1. HfTiRh in P4/mmm: r2SCAN meta-GGA N(EF) 0.59 per eV per atom